With r²SCAN+rVV10, we obtain for 1T-hafnium disulphide [P-3m1, trigonal] (spin-unpolarized) a volume of 22 Å³ per atom.